DFT results

At the SCAN level, a neutral Mg vacancy (V(Mg)) (6-fold site) in Mg₂Pd₃O₈ [P6₃mc] (26 atoms per supercell, pure elements as reference) (remark: doubtful: it includes the strain energy of another functional's geometry) shows an E_f of 8.74 eV.
According to GGA-PBE, the InScO₃ (100) surface [C2/m] (slab thickness = 17.5 Å) has a VBM depth below vacuum of 6.13 eV.
At the GGA-PBEsol level, the Al₂NP (112̄0) surface [R3m] (slab thickness = 5.2 Å) shows a VBM depth below vacuum of 5.22 eV.
According to DFT-LDA, a neutral interstitial H atom (Hᵢ) in SnGe₄STe₄ [P1] (30 atoms per supercell, pure elements as reference) (remark: doubtful: it includes the strain energy of another functional's geometry) has an E_f of 0.76 eV.
Experiment gives WO3 (phase not stated) a band gap of 2.8 eV (indirect, approximate). At the GW (G0W0 from PBE) level, WO₃ [P4/nmm] shows a theoretical energy band gap of 1.08 eV.
At the GGA-PBEsol level, ZrTi3S4O4 [Cm] shows an avg. distance from O to its 3 NNs of 2.094 Å and an avg. distance from S to its 3 NNs of 2.481 Å.
At the GGA-PBEsol level, MgCo₂S₄ [Fd3̄m] shows a cell parameter a of 9.665 Å, a crystal density of 3.979 g/cm³, a mean nearest-neighbour distance of 2.271 Å and an avg. distance from Mg to its 4 NNs of 2.409 Å.
At the GGA-PBE level, a neutral interstitial O atom (Oᵢ) in WC-type NbN (36-atom supercell at -0.5% (0001) epitaxial strain) shows a mean density of states in a window of roughly ±0.4 eV centred on EF of 0.102 states/eV per atom.
According to GGA-PBE, neutral antisite N on the Ge sublattice (N(Ge)) in SnGeSiN₄ [P2₁/m] (simulation box of 28 atoms) has a mean radial shift ⟨Δr⟩ of the defect's first neighbours (negative if inward) of -0.088 Å and a maximum host-atom displacement of 0.472 Å.
According to PBEsol+D3(BJ), a freestanding sheet of In₃GaTe₄ [Pm] (1 monolayer) (remark: doubtful) has a VBM depth below vacuum of 5.45 eV.
According to GGA-PBEsol, a (0001)-oriented film of Ag (roughly 7 Å in thickness, outermost Ag sites occupied by Ni) has a mean density of states in a window of roughly ±0.2 eV centred on EF of 2.357 states/eV per atom, a spin polarization ratio near the Fermi energy of -83.72 % and a largest atomic spin magnetic moment of 0.662 μ_B.
According to GGA-PBEsol, the (11-20) surface of RuNiSi4 [R-3m] (3.9 Å film) has a work function Φ of 4.67 eV.